Formula; Symmetry; System; Functional; Remark; Result; experiment
mercury manganese chloride (HgMnCl4); P2/m, no. 10; -; r2SCAN+rVV10; -; "modulus of rigidity 8 GPa; Young's modulus 21 GPa"; -
niobium arsenide (Nb3As); Pm-3n, no. 223; (111) surface plane; DFT (r2SCAN); -; surface energy γ 2.1 J/m²; -
Pt2ZrAl; P63/mmc; (10-12) surface; DFT (r2SCAN); -; surface energy γ 2.0 J/m²; -
Nb-Mo compound Nb3Mo7; C2/m, no. 12; (31-2) surface plane; RPBE; on (31−2), next to Mo and Nb, at a higher saddle than the lowest, with the bond at 1.19 Å; RPBE transition-state energy for N2 dissociation -0.268 eV; -
manganese rhodium germanide (MnRhGe); Pnma, no. 62; (210) surface plane; DFT (r2SCAN); -; surface energy γ 1.5 J/m²; -
cadmium beryllium telluride (CdBe4Te5); I-4, no. 82; neutral vacancy on the cadmium sublattice; r2SCAN+rVV10; -; vacancy-induced Δμ_tot 0.00 Bohr magnetons; -
scandium titanium oxide (Sc2Ti2O7); Fd-3m, no. 227; -; r2SCAN+U; -; "modulus of rigidity 108 GPa; Young's modulus 277 GPa"; -
Y2Cu3; Cmcm; -; DFT (r2SCAN); -; cell volume per atom 20 Å3/atom; -
La3Al2Sn2; Immm; -; DFT (PBEsol); -; K0 62 GPa; -
sodium strontium ruthenium oxide (NaSr3RuO6); R-3c, no. 167; -; DFT (r2SCAN); -; enthalpy of formation -2.4 eV atom⁻¹; -
Sr2Fe2OSe2F2; I4/mmm, no. 139; interstitial fluorine; DFT (r2SCAN); -; "F–host binding energy for a single guest atom 2.19 eV; ΔV_rel(F_i) 16.9 Å3; Δμ_tot of the cell upon incorporation of a single F atom 1 Bohr magnetons"; -
ZnIn2SnP4; I-42m; -; DFT (r2SCAN); -; calculated band gap 1.1 eV; -
Hg3VO2F6; R-3m, no. 166; -; r2SCAN+rVV10; the magnetic order is undecided; "highest magnetic moment on any atom 0.77 Bohr magnetons; saturation magnetisation μ_0M_s 0.07 T; magnetic energy difference ΔE = E_other − EFM (lowest-energy other order) 1 meV per magnetic atom"; -
TiNi3-type ThPd3; P63/mmc, no. 194; -; DFT (r2SCAN); -; magnetization M 0.0 μB/atom; -
MnP-type PdSi; Pnma; (010) surface, slab: large; learned potential, on a structure that it relaxed and DFT didn't; -; O adsorption energy from a machine-learned potential (geometry optimized with that potential, not DFT) -0.99 eV; -
barium yttrium copper sulfide (BaYCuS3); Cmcm, no. 63; (130) surface plane; r2SCAN+rVV10; -; "electron affinity (semilocal DFT) 2.70 eV; semilocal IP 4.07 eV"; -
strontium titanium oxide (Sr2Ti3O8); C2/m, no. 12; mercury dopant on a titanium site; r2SCAN, against HSE06's band edges; -; "acceptor level above the VBM 1.41 eV; deepest defect energy level (above the VBM or below the CBM, whichever is closer) 1.58 eV"; -
nickel titanium oxide (NiTi2O5); Cmcm, no. 63; -; r2SCAN+U; -; "modulus of rigidity 75 GPa; Young's modulus 197 GPa"; -
Ni16GeP5(1-20); P-1, no. 2; spin-restricted; DFT (r2SCAN); -; surface energy γ 1.9 J/m²; -
vanadium oxide (V2O5); Pnma, no. 62; zinc interstitial; the study of a defect in HSE06 (with r2SCAN+rVV10's lattice and size correction); -; distance of the deepest charge transition level from the closer band edge, calculated with HSE06 1.23 eV; -
GeSiTe3; P21/c; -; DFT (r2SCAN); -; "density ρ 4.45 g cm⁻³; energy above the lowest-energy combination of other phases 56 meV per atom; atomisation energy per atom 3.10 eV atom⁻¹"; -
Mn-Ir-Al compound MnIr3Al4; Pmmm, no. 47; (010) surface plane; DFT (r2SCAN); -; surface energy γ 1.7 J/m²; -
Ta4FeCu; P4/mcc; -; DFT (r2SCAN); -; K0 212 GPa; -
lutetium ruthenium oxide (Lu2Ru2O7); Fd-3m, no. 227; (211) surface plane; DFT (r2SCAN); -; energy of adsorption of OH using the density functional chosen for this attempt -1.37 eV; -
Fe6AlGe; R-3m; (01-15) surface; DFT (r2SCAN); -; surface energy γ 2.0 J/m²; -
cesium strontium hydride (Cs3Sr2H7); I4/mmm, no. 139; -; PBEsol, at the ground state's structure; -; estimated depth of the Ce³⁺ 5d level below the conduction band edge 1.50 eV; -
aluminum oxide (Al2O3); Pbcn, no. 60; -; DFT (r2SCAN); -; "modulus of rigidity 164 GPa; Young's modulus 406 GPa"; Al2O3 (phase not stated): shear modulus = 154 GPa (296 K, fiber, 20 um diameter), Young's modulus = 400 GPa (platelets)
hafnium titanium nitride (HfTi3N4); Cmmm, no. 65; dilute limit of S doping; DFT (r2SCAN); -; "enthalpy of solution of S substituting for N -0.31 eV; ΔH_sol(S on N site) at saturation 2.15 eV; misfit volume of substitutional sulfur on the nitrogen sublattice 11.1 Å3"; -
WIr11; P-3m1; (0001) surface; DFT (r2SCAN); -; surface energy γ 2.3 J/m²; -
sodium bismuth zinc oxide (Na3BiZn2O6); C2/m, no. 12; -; the study of doping limits (r2SCAN, against HSE06's band edges); -; n-type doping limit below the CBM 0.52 eV; -
distorted-rutile NbO2; I41/a, no. 88; -; G₀W₀@r2SCAN; -; one-shot GW band gap 1.27 eV; band gap = 0.88 eV
Ti4AlC3; P63/mmc; dilute Ru solute; DFT (r2SCAN); -; "ΔH_sol(Ru) 0.23 eV; solution enthalpy ΔH_sol of Ru at the solid solubility limit 1.99 eV; misfit volume of Ru -5.3 Å3"; -